According to PBEsol against the same mixture relaxed again, Cu8Si (copper silicide) (space group Fm-3m) (compare: mixture) has an energy in PBEsol above the mixture of its competing phases of 25 meV per atom.